Calculated properties

Formula & System & Theory & Remark & net per-cycle Ru growth at 300 °C [atoms/nm²] & net per-cycle Ru growth at 400 °C [atoms/nm²] \\
\hline
Ru(CH2CHCHCH2)(PhEt)/purge/O$_3$/purge sequence for thermal Ru ALD on Ru(10-11) & doses: 10 Pa for 2 s then 100 Pa for 10 s, with 5 s purges, PhEt: ethylbenzene & a mean-field microkinetic model on r2SCAN+rVV10//rev-vdW-DF2 (worse than guessing on published processes) & this model missed its lab check; the precursor already loosens a ligand as it lands; the model has no sink for the precursor's carbon, so any that stays limits growth; saturation is unsure, as dense layers rebuild the surface; self-limited growth & 1.8 & 2.9 \\